Computed values

Task: estimate the r²SCAN result for a Zn atom (bonded to 4 O; 2.85 Å from the defect) at an O vacancy holding one H (charge +1; as H on metal; the missing O was bonded to 1 In, 1 Ga and 2 Zn; nearest metals Zn at 1.9 Å, Zn at 2.0 Å, Ga at 2.4 Å, In at 2.4 Å and Zn at 2.9 Å) in amorphous In-Ga-Zn-O (In:Ga:Zn = 1:3:6) (remark: not checked against measurements; a learned potential made the glass; without the cell's charged background, about 0.2 eV higher per unit of positive charge; with the core hole its sign may differ).
Answer: initial-state Zn 1s binding-energy shift (relative to its element's mean in the defect-free film) 0.40 eV and initial-state Zn 1s binding-energy shift (relative to the same atom without the defect) 0.08 eV

Q: What does r²SCAN give for a Zn atom (bonded to 4 O; 3.03 Å from the defect) at interstitial H (charge -1; as H on metal; nearest metals Zn at 1.7 Å, In at 1.8 Å, Zn at 2.7 Å, Zn at 2.8 Å and Zn at 3.0 Å) in amorphous In-Ga-Zn oxide (In:Ga:Zn = 2:1:3) (remark: not checked against measurements; a learned potential made the glass; usually not the lowest form at this charge; includes a lasting rearrangement of the glass; without the cell's charged background, about 0.2 eV higher per unit of positive charge; with the core hole its sign may differ)?
A: The initial-state Zn 1s binding-energy shift (relative to its element's mean in the defect-free film) is -0.44 eV and the initial-state Zn 1s binding-energy shift (relative to the same atom without the defect) is -0.17 eV.

Q: What does r²SCAN give for a Zn atom (bonded to 4 O; 2.47 Å from the defect) at interstitial H (charge -1; as H on metal; nearest metals In at 1.8 Å, Zn at 2.5 Å, Ga at 2.9 Å, In at 3.1 Å and Ga at 3.1 Å) in InGaZnO4 (amorphous, quench rate = 3 K/ps) (remark: not checked against measurements; a learned potential made the glass; usually not the lowest form at this charge; includes a lasting rearrangement of the glass; without the cell's charged background, about 0.2 eV higher per unit of positive charge; with the core hole its sign may differ)?
A: The initial-state Zn 1s binding-energy shift (relative to its element's mean in the defect-free film) is 0.07 eV and the initial-state Zn 1s binding-energy shift (relative to the same atom without the defect) is 0.32 eV.

Q: What does r²SCAN give for a Zn atom (bonded to 5 O; 3.48 Å from the defect) at interstitial H (charge +1; as a hydroxyl; nearest metals Zn at 2.4 Å, Zn at 2.4 Å, Zn at 2.5 Å, In at 2.7 Å and Zn at 2.7 Å) in In-Zn-O in the amorphous phase (In:Zn at. ratio 1:5) (remark: not checked against measurements; a learned potential made the glass; without the cell's charged background, about 0.2 eV higher per unit of positive charge; with the core hole its sign may differ)?
A: The initial-state Zn 1s binding-energy shift (relative to its element's mean in the defect-free film) is -0.04 eV and the initial-state Zn 1s binding-energy shift (relative to the same atom without the defect) is 0.03 eV.